{"compound": "β-TeO3", "system": "uniaxial strain ∥ [0001]: -0.8%", "method": "r2SCAN", "E(ε) − E(0) [meV atom⁻¹]": 0.506, "uniaxial stress (+ tensile, − compressive) [GPa]": -1.715}
{"compound": "GaIn4P3Sb2", "space_group": "R3m", "system": "under biaxial strain of +1.6% in the (11-20) plane", "method": "BLYP+D3", "E(ε) − E(0) [meV atom⁻¹]": 4.208, "direction-averaged in-plane stress σip (positive for tension) [GPa]": 1.365}
{"compound": "In2GaAl2P5", "space_group": "I-4m2", "system": "+2.25% shear strain between [110] and [001]", "method": "r2SCAN", "E(ε) − E(0) [meV atom⁻¹]": 2.018, "σ_shear [GPa]": 1.281}
{"compound": "Cs2PdH4", "space_group": "P42/mnm", "system": "+3.6% uniaxial strain along [001]", "method": "optPBE-vdW", "E(ε) − E(0) [meV atom⁻¹]": 1.071, "uniaxial stress (+ tensile, − compressive) [GPa]": 0.451}
{"compound": "AlInSb2", "space_group": "P3m1", "system": "under biaxial strain of -0.75% in the (0001) plane", "method": "r2SCAN+rVV10", "E(ε) − E(0) [meV atom⁻¹]": 1.298, "direction-averaged in-plane stress σip (positive for tension) [GPa]": -0.862}
{"compound": "AlGa2InP4", "space_group": "P-42m", "system": "under biaxial strain of +0.5% in the (001) plane", "method": "MS2", "E(ε) − E(0) [meV atom⁻¹]": 0.394, "direction-averaged in-plane stress σip (positive for tension) [GPa]": 0.635}
{"compound": "AlSiS", "space_group": "R-3m", "system": "under biaxial strain of +0.75% in the (0001) plane", "method": "r2SCAN+rVV10", "E(ε) − E(0) [meV atom⁻¹]": 1.182, "direction-averaged in-plane stress σip (positive for tension) [GPa]": 1.202}
{"compound": "PdF4", "space_group": "Fdd2", "system": "under biaxial strain of +1.6% in the (001) plane", "method": "r2SCAN+D3(BJ)-ATM", "E(ε) − E(0) [meV atom⁻¹]": 2.017, "direction-averaged in-plane stress σip (positive for tension) [GPa]": 1.645}
{"compound": "Cs2Y2S3Te", "space_group": "P3m1", "system": "-4.5% biaxial strain in the (0001) plane, other dimensions held", "method": "PBEsol", "E(ε) − E(0) [meV atom⁻¹]": 40.01, "direction-averaged in-plane stress σip (positive for tension) [GPa]": -5.196}
{"compound": "InGa2AlAs4", "space_group": "Pmm2", "system": "+0.8% biaxial strain in the (100) plane", "method": "PBEsol", "E(ε) − E(0) [meV atom⁻¹]": 1.312, "direction-averaged in-plane stress σip (positive for tension) [GPa]": 1.087}
{"compound": "Ga4AlSb5", "space_group": "Imm2", "system": "+6.75% shear strain between [001] and [010]", "method": "WC", "E(ε) − E(0) [meV atom⁻¹]": 15.66, "σ_shear [GPa]": 2.558}
{"compound": "Ba4N2HI", "space_group": "R-3m", "system": "+2.25% uniaxial strain along [0001], other dimensions held", "method": "PBEsol", "E(ε) − E(0) [meV atom⁻¹]": 2.609, "uniaxial stress (+ tensile, − compressive) [GPa]": 1.381}
{"compound": "Zn6SeSTe4", "space_group": "I222", "system": "under biaxial strain of -0.8% in the (010) plane", "method": "PET-OMat-S+D3(BJ) (machine-learned potential)", "E(ε) − E(0) [meV atom⁻¹]": 0.957, "direction-averaged in-plane stress σip (positive for tension) [GPa]": -0.874}
{"compound": "Föppl-structure LiO", "system": "under biaxial strain of -1% in the (11-20) plane", "method": "PET-OMat-S+D3(BJ) (machine-learned potential)", "E(ε) − E(0) [meV atom⁻¹]": 1.021, "direction-averaged in-plane stress σip (positive for tension) [GPa]": -2.128}
{"compound": "In3Hg3As2PSe3", "space_group": "Cm", "system": "under biaxial strain of +1.5% in the (010) plane", "method": "PBEsol", "E(ε) − E(0) [meV atom⁻¹]": 3.650, "direction-averaged in-plane stress σip (positive for tension) [GPa]": 1.413}
{"compound": "Zn3CdS3Te", "space_group": "P3m1", "system": "uniaxial strain ∥ [1-100]: -1.5%", "method": "PBEsol", "E(ε) − E(0) [meV atom⁻¹]": 1.117, "uniaxial stress (+ tensile, − compressive) [GPa]": -1.038}
{"compound": "Ga3InNP2As", "space_group": "Pmm2", "system": "under biaxial strain of -1.5% in the (001) plane", "method": "PBEsol", "E(ε) − E(0) [meV atom⁻¹]": 3.646, "direction-averaged in-plane stress σip (positive for tension) [GPa]": -2.051}
{"compound": "Zn2STe", "space_group": "P3m1", "system": "+3% uniaxial strain along [11-20], other dimensions held", "method": "Stillinger-Weber (force field)", "E(ε) − E(0) [meV atom⁻¹]": 10.54, "uniaxial stress (+ tensile, − compressive) [GPa]": 4.317}
{"compound": "GaInCu2Se2Te2", "space_group": "C2", "system": "+3% biaxial (001) strain at constant perpendicular cell length", "method": "r2SCAN", "E(ε) − E(0) [meV atom⁻¹]": 18.06, "direction-averaged in-plane stress σip (positive for tension) [GPa]": 3.458}
{"compound": "Ag2Ga2S3Te", "space_group": "C2", "system": "+1.5% biaxial strain in the (010) plane, other dimensions held", "method": "r2SCAN", "E(ε) − E(0) [meV atom⁻¹]": 4.193, "direction-averaged in-plane stress σip (positive for tension) [GPa]": 1.832}
{"compound": "wurtzite AlN", "space_group": "P6_3mc", "system": "uniaxial strain ∥ [0001]: -1%", "method": "PBEsol", "E(ε) − E(0) [meV atom⁻¹]": 1.027, "uniaxial stress (+ tensile, − compressive) [GPa]": -3.043}
{"compound": "Si5C3Ge2", "space_group": "I-4m2", "system": "+1.6% biaxial (001) strain at constant perpendicular cell length", "method": "PBEsol", "remark": "doubtful", "E(ε) − E(0) [meV atom⁻¹]": 6.259}
{"compound": "Ru2Ge3", "space_group": "P-4c2", "system": "under biaxial strain of +3% in the (001) plane", "method": "PBEsol", "E(ε) − E(0) [meV atom⁻¹]": 26.89, "direction-averaged in-plane stress σip (positive for tension) [GPa]": 9.184}
{"compound": "LaNbO4", "space_group": "I41/a", "system": "+3% uniaxial strain along [001]", "method": "PET-OMat-S (machine-learned potential)", "E(ε) − E(0) [meV atom⁻¹]": 4.505, "uniaxial stress (+ tensile, − compressive) [GPa]": 3.244}
{"compound": "In5P2As2Sb", "space_group": "Cm", "system": "+1.6% uniaxial strain along [100]", "method": "GFN1-xTB (tight binding)", "E(ε) − E(0) [meV atom⁻¹]": 1.201, "uniaxial stress (+ tensile, − compressive) [GPa]": 0.870}
{"compound": "zinc-blende CdTe", "space_group": "F-43m", "system": "uniaxial strain ∥ [001]: +3%", "method": "MS2", "E(ε) − E(0) [meV atom⁻¹]": 2.405, "uniaxial stress (+ tensile, − compressive) [GPa]": 0.779}
{"compound": "Zn3CdMg2O6", "space_group": "P3m1", "system": "under biaxial strain of -0.8% in the (10-10) plane", "method": "MACE-MPA-0 (machine-learned potential)", "E(ε) − E(0) [meV atom⁻¹]": 1.161, "direction-averaged in-plane stress σip (positive for tension) [GPa]": -2.225}
{"compound": "Zn2Si2PAs3", "space_group": "C2", "system": "under biaxial strain of +3% in the (001) plane", "method": "PBEsol", "E(ε) − E(0) [meV atom⁻¹]": 16.61, "direction-averaged in-plane stress σip (positive for tension) [GPa]": 4.158}
{"compound": "AlB2PAs2", "space_group": "Imm2", "system": "uniaxial strain ∥ [010]: +2.4%", "method": "PET-OMat-S (machine-learned potential)", "E(ε) − E(0) [meV atom⁻¹]": 5.643, "uniaxial stress (+ tensile, − compressive) [GPa]": 4.658}
{"compound": "Ge2N2O", "space_group": "Cmc2_1", "system": "uniaxial strain ∥ [010]: -1%", "method": "LDA", "E(ε) − E(0) [meV atom⁻¹]": 0.673, "uniaxial stress (+ tensile, − compressive) [GPa]": -1.369}
{"compound": "Al4CuIr2", "space_group": "R-3m", "system": "shear strain of +1.5% between the [1-100] and [11-20] directions", "method": "PET-OMAD-S (machine-learned potential)", "E(ε) − E(0) [meV atom⁻¹]": 0.710, "σ_shear [GPa]": 1.044}
{"compound": "SrMgAl4", "space_group": "P6/mmm", "system": "+1% uniaxial strain along [11-20]", "method": "r2SCAN", "remark": "doubtful: the k-mesh, or the interpolation on it, may be too coarse", "E(ε) − E(0) [meV atom⁻¹]": 0.344, "uniaxial stress (+ tensile, − compressive) [GPa]": 0.369}